Computed values

Calculations on AgHg2GaSe2S2 (space group Fmm2) with HSE06 yield an energy of mixing from AgHg2GaSe4 and AgHg2GaS4 in the I-42m structure of 6.062 meV/atom.